Calculated properties

When K2NaInAs2 (space group Ibam) is calculated with r2SCAN+rVV10, the formation enthalpy is -0.65 eV atom⁻¹. When the Ni2B (101) surface (space group I4/mcm) (no spin) is calculated with RPBE, the specific surface energy is 2.00 J m-2.